When double perovskite Ca$_{2}$GaTaO$_{6}$ is calculated with r²SCAN shifted to the HSE06 gap, the refractive index at long wavelengths is 1.99, the electronic permittivity is 3.96, the refractive index at 589 nm is 2.03, the birefringence at long wavelengths is 0.013, the birefringence at 589 nm is 0.013 and the Abbe number is 40.
We ran DFT (r2SCAN) on BaCu$_{4}$As$_{3}$ (barium copper arsenide) [P4/mmm] and found that its shear modulus is 26.9 GPa, its Young's modulus is 71.8 GPa, its Poisson ratio is 0.34, its density is 6.79 g/cm³, its hydrostatic bulk modulus is 72.9 GPa and its universal anisotropy index is 0.89.
When LiYNpS$_{4}$ (lithium yttrium neptunium sulfide) [Imma] is calculated with r²SCAN+rVV10 shifted to the HSE06 gap, the refractive index at 589 nm (along a) is 2.28, the refractive index at 589 nm (along b) is 2.41 and the refractive index at 589 nm (along c) is 2.36.
We ran r²SCAN+rVV10 on KBiGeTe3 [P3m1] and found that its band centre from the valence band top (filled shells, Ge 4s) is -6.80 eV, its electrons per atom (filled shells, Ge 4p) is 2.1, its electrons per atom (filled shells, Te 5s) is 1.8, its band centre from the valence band top (filled shells, Te 5s) is -10.51 eV, its electrons per atom (filled shells, Te 5p) is 4.5 and its band centre from the valence band top (filled shells, Te 5p) is -1.91 eV.
We ran r²SCAN shifted to the HSE06 gap with spin–orbit coupling on C$_{7}$H$_{14}$BiNO$_{2}$S$_{2}$ [P2$_{1}$] and found that its refractive index at 589 nm (at 14° from c) is 1.93, its refractive index at 589 nm (at 34° from a) is 1.99 and its refractive index at 589 nm (along b) is 2.00.
When BaSi$_{2}$S$_{5}$ [Fd$\bar{3}$m] is calculated with r²SCAN+rVV10, the mean Bader charge (Ba) is 1.59 e, the mean Bader charge (Si) is 2.71 e and the mean Bader charge (S) is -1.40 e.
We ran r²SCAN+rVV10 on Tl$_{2}$AgBr$_{2}$Cl$_{2}$ [Pmm2] and found that its field gradient Vzz (Ag) is 6.52 ×10²¹ V/m², its field gradient's asymmetry (Ag) is 0.02, its field gradient Vzz (Br) is 31.6 ×10²¹ V/m², its field gradient's asymmetry (Br) is 0.01, its quadrupole coupling size (Br) is 236 MHz and its highest NQR line (Br) is 118 MHz.
We ran DFT (r2SCAN) on RhCu$_{11}$ intermetallic [C2/m] and found that its bulk modulus is 171 GPa.
When KAlGe$_{3}$O$_{8}$ [Cm] is calculated with hybrid DFT (HSE06), the computed band gap is 5.11 eV.
When Gd$_{3}$AgSiS$_{7}$ [P6$_{3}$] is calculated with DFT (r2SCAN), the field gradient Vzz (Si) is -1.07 ×10²¹ V/m² and the field gradient's asymmetry (Si) is 0.00.
We ran DFT (r2SCAN) on MnGa$_{4}$ intermetallic [Im$\bar{3}$m] and found that its states at the Fermi level per eV per atom of its element (Mn 3d) is 0.28, its states at the Fermi level per eV per atom of its element (Ga 4s) is 0.011 and its states at the Fermi level per eV per atom of its element (Ga 4p) is 0.19.
We ran DFT (r2SCAN) on Zr2PdCu3Al2 [P3m1] and found that its plasma frequency is 3.06 eV, its rms Fermi velocity is 4.20 ×10⁵ m/s, its resistivity times mean free path is 23.6 ×10⁻¹⁶ Ω m², its lowest plasma frequency is 1.89 eV, its highest plasma frequency is 3.50 eV and its resistivity times mean free path along best axis is 18.9 ×10⁻¹⁶ Ω m².
When PuB$_{2}$O$_{6}$ [C2] is calculated with r²SCAN+rVV10, the electron mass within layers is 12 m_e, the electron density of states mass is 16 m_e, the effective density of conduction states at 300 K is 1.7e+21 per cm³, the distance to the next conduction band of its spin is 0.82 eV, the distance to the conduction bottom of the other spin is 0.38 eV and the hole mass is 4.9 m_e.
We ran DFT (r2SCAN) on Na4SnGe2S6 [C2] and found that its volume is 23.2 Å³/atom.
We ran DFT (r2SCAN) on IrPdGa$_{2}$ intermetallic [P4/mmm] and found that its nearest neighbours (Ir–Ga) is 2.62 Å and its nearest neighbours (Pd–Ga) is 2.70 Å.
When SrCuAlS$_{3}$ (strontium copper aluminum sulfide) [P2$_{1}$/m] is calculated with DFT (r2SCAN), the mean Bader charge (Sr) is 1.53 e, the mean Bader charge (Cu) is 0.38 e, the mean Bader charge (Al) is 2.35 e and the mean Bader charge (S) is -1.42 e.